DFT (PBEsol) predicts that Mg3ZnS4 [R-3m] has a lowest optical phonon frequency at Γ (imaginary shown as negative) of 85.54 cm⁻¹, a ⟨ε_∞⟩ of 6.361, a mean long-wavelength refractive index of 2.522 and a n_e − n_o of -0.040. SevenNet-l3i5 (machine-learned potential) predicts that Sr2CuO2F2 [I4/mmm, No. 139] has a volume of 15 Å³ per atom.